{"compound": "rutile TiO₂, clean (110) surface", "system": "ordered monolayer of the phosphonic acid C18H39O3P (R-PO(OH)2 → RPO3H* + H*, R = octadecyl, H* on a surface anion), molecular coverage 2.61 nm⁻², 1 per periodic cell", "method": "rev-vdW-DF2", "remark": "this kind of calculation missed its lab check; sensitive to the slab's thickness", "monolayer thickness (from the uncoated surface's top atom to the molecules', not counting H) [Å]": 12.8}